Computed values

Calculations on Pd₂Cu₃Zn in C2/m with DFT-r2SCAN yield an average volume per atom of 13.0 Å^3/atom.